{"formula": "CuWO3F2", "sg": "P21/m", "xc": "DFT-PBEsol", "atomic volume [A^3/atom]": 13}
{"formula": "Mn2Ni3", "sg": "R-3m", "xc": "MEAM (force field)", "c44 [GPa]": 48.11, "VRH Poisson's ratio": 0.331, "longitudinal wave velocity of the polycrystalline aggregate [km s⁻¹]": 5.440, "S-wave velocity of the polycrystalline material [km s⁻¹]": 2.736, "elastic Debye temperature θ_D [K]": 404.2}
{"formula": "Ga2CrTeO8", "sg": "Cmmm", "case": "(001) in-plane biaxial strain of +2.4%, no out-of-plane cell relaxation", "xc": "DFT-PBEsol", "density of electronic states g(E) within roughly 0.4 eV on either side of the Fermi level [states/eV per atom]": 0.193, "spin polarization near E_F [%]": 89.34, "highest spin moment of any atom [μ_B]": 1.980, "average in-plane stress (tensile positive) [GPa]": 9.023}
{"formula": "Ca4Ni4Si3Ge", "sg": "R3", "case": "biaxially strained by +1.5% in the (0001) plane", "xc": "DFT (r2SCAN)", "atomic volume [A^3/atom]": 19}
{"formula": "Li2MnCl4", "sg": "I-4", "case": "spins parallel", "xc": "BEEF-vdW", "highest spin moment of any atom [μ_B]": 4.433}
{"formula": "LaNi4Si", "sg": "Cmmm", "xc": "v2-sregTM", "density of electronic states g(E) within roughly 0.2 eV on either side of the Fermi level [states/eV per atom]": 0.617}
{"formula": "BaLaFeRuO6", "sg": "P-421m", "xc": "hybrid DFT (HSE06)", "net magnetic moment μ [Bohr magnetons per atom]": 0.7}
{"formula": "zinc gallium sulfide (ZnGa2S4)", "sg": "P-3m1", "case": "at p = 2 GPa", "xc": "r2SCAN+D3(BJ)", "atomic volume [A^3/atom]": 19}